First-principles data

At the r²SCAN level, TiMn2S4 (Imma) shows a √⟨u²⟩ per Cartesian component for Mn at 298 K of 0.108 Å, a √⟨u²⟩ per Cartesian component for Ti at 298 K of 0.112 Å and a √⟨u²⟩ per Cartesian component for S at 298 K of 0.098 Å.
At the r²SCAN+rVV10 level, C8H4CuN2O4 (Pnma) shows a mean onsite force constant of the copper atoms of 192 N/m, a mean onsite force constant of the carbon atoms of 792 N/m, a mean onsite force constant of the oxygen atoms of 396 N/m, a mean onsite force constant of the nitrogen atoms of 667 N/m and a mean onsite force constant of the hydrogen atoms of 237 N/m.